Calculated properties

compound, method, E_strain (magnet + cap) [J m⁻²]
Rh3-capped Co2 on Pt, PBEsol, 2.08